Computed values

[r2SCAN+rVV10 + SOC] Mo-substitutional Hf in freestanding ML 2H-MoS2 (remark: such values missed their lab check): transition level above valence band (+1/0) = -0.21 eV, transition level below conduction band (+1/0) = 1.94 eV, transition level relative to the vacuum level (+1/0) = -6.34 eV, transition level above valence band (0/-1) = 0.67 eV, transition level below conduction band (0/-1) = 1.06 eV, transition level relative to the vacuum level (0/-1) = -5.46 eV